Calculated properties

The iron interstitial (Fe_i) in α-Al2O3 (charge 0, spin 1, about S6 symmetry, nucleus: Al with 6 O at 1.84 to 1.98 Å, 3.68 Å from the atom with the most spin, mean of 6 alike) was studied in HSE06 (remark: the isotropic part lacks core polarization), where its isotropic ²⁷Al HFCC equals 1.64 MHz and its ²⁷Al anisotropic hyperfine constant b (A∥ = a + 2b) equals 0.45 MHz.

Within r2SCAN on HSE06 geometries, As on Al's site in wurtzite AlN (P63mc) (charge +1, spin 1/2, about Cs symmetry, nucleus: Al with 4 N at 1.87 to 1.89 Å, 1.88 Å from the atom with the most spin, mean of 2 alike) (remark: this charge is never the stable one; the isotropic part lacks core polarization) is found to have an isotropic ²⁷Al HFCC of -6.43 MHz and a ²⁷Al anisotropic hyperfine constant b (A∥ = a + 2b) of 0.81 MHz.